With transition-state theory on rev-vdW-DF2//r²SCAN+rVV10 (no better than guessing on published processes), we obtain for the initial uptake of MoCl5 after the inhibitor C6H6 (100 Pa; a full layer wherever it stays) on pair of bare Mo(110) and, as its reference, amorphous SiO2 with 4.1 OH/nm² (under 10 Pa of precursor) (remark: this method missed its lab check on sticking probabilities; first steps on ideal surfaces, not a film's selectivity; one patch of a glass that a learned potential made; the slab has a lower form; this approach missed its lab check on selectivity; uptake on Mo(110) may be too high; uptake on SiO2 may be too low) a log10[uptake rate on Mo(110) / uptake rate on SiO2] at 250 °C of 2.0, a log10[uptake rate on Mo(110) / uptake rate on SiO2] at 400 °C of 2.5 and a log10[uptake rate on Mo(110) / uptake rate on SiO2] at 550 °C of 2.6.